compound & method & remark & result \\
\hline
cubic KMgF₃ (100) on a tetragonal ZnSnP₂ (100) substrate & r²SCAN+rVV10 & - & ideal work of separation (W_sep) 0.256 J/m^2; shortest film–substrate distance 2.80 angstrom; interface dipole barrier 0.641 eV \\
rhombohedral NiS (112̄0)/trigonal MgCl₂ (0001) interface & r²SCAN+rVV10 with HSE06 band edges & this method failed a lab check: a barrier's change between two metals on one substrate & Schottky barrier Φ_n 3.63 eV; Schottky barrier Φ_p 3.37 eV \\